{"formula": "barium magnesium gold germanide Ba2MgAu4Ge3", "sg": "P-4m2", "xc": "r²SCAN", "germanium 4p occupation number per atom": 3.4, "band center ε_4p − EF of occupied Ge states [eV]": -2.88}